Task: estimate the DD-RSH-CAM result for Na on Zn's site in ZnInGaO4 (R3m) (remark: further charges may be stable; this method failed its lab check on such levels).
Answer: ε(0/+) − Ev 1.56 eV and donor ionization energy (0/+) 2.91 eV

Q: What does HSE06 give for Vac_{O} in calcium metavanadate (CaV₂O₆) (No. 12) (site 4i at 0.09 0 0.73) (remark: further charges may be stable)?
A: The ε(0/+) − Ev is 3.15 eV and the donor ionization energy (0/+) is 1.36 eV.

Task: estimate the r2SCAN with HSE06 band edges result for Mn_{Be} in Be₂N₃P (No. 36).
Answer: ε(2+/3+) − Ev 0.07 eV, Ec − ε(2+/3+) 6.26 eV, ε(+/2+) − Ev 0.99 eV and Ec − ε(+/2+) 5.33 eV

Task: estimate the DD-RSH-CAM result for Zn on Sb's site in Ba2ZnSb2 (Ibam).
Answer: ε(+/2+) − Ev 0.16 eV, Ec − ε(+/2+) 0.70 eV, ε(0/+) − Ev 0.61 eV, donor ionization energy (0/+) 0.26 eV, acceptor ionization energy (−/0) 0.75 eV and Ec − ε(−/0) 0.12 eV

Task: estimate the HSE06 result for V_{Y} in N₆Sc₅Y (No. 12).
Answer: ε(3−/3+) − Ev 0.32 eV and Ec − ε(3−/3+) 0.64 eV

Task: estimate the HSE06 result for interstitial H in Ag2BeGeSe4 (I-4).
Answer: ε(−/+) − Ev 1.27 eV and Ec − ε(−/+) 0.43 eV

Q: What does HSE06 give for O_{P} in Ca₂CuP₃Zn₂ (No. 194) (site 4f at 1/3 2/3 0.07) (remark: further charges may be stable)?
A: The ε(−/+) − Ev is 0.08 eV and the Ec − ε(−/+) is 0.81 eV.

Q: What does r2SCAN with HSE06 band edges give for W_{Nb} in rubidium niobate (RbNbO₃) (No. 99) (remark: further charges may be stable)?
A: The ε(0/+) − Ev is 3.05 eV.

Q: What does HSE06 give for F_{S} in Cu₆S₈Se₄Sn₃Zn₃ (No. 8) (site 4b at 0.21 0.24 0.93)?
A: The ε(−/+) − Ev is 0.61 eV and the Ec − ε(−/+) is 0.31 eV.

Q: What does r2SCAN with HSE06 band edges give for S_{N} in Ga₃N₃OZn (No. 1) (site 1a at 0.15 0.33 0.44) (remark: further charges may be stable)?
A: The ε(0/+) − Ev is 2.58 eV.

Q: What does r2SCAN with HSE06 band edges give for O_{N} in AlNOZn (No. 26)?
A: The ε(0/+) − Ev is 3.40 eV and the donor ionization energy (0/+) is 0.05 eV.

Q: What does r2SCAN with HSE06 band edges give for F_{O} in B1 strontium oxide (remark: further charges may be stable)?
A: The ε(0/+) − Ev is 4.77 eV.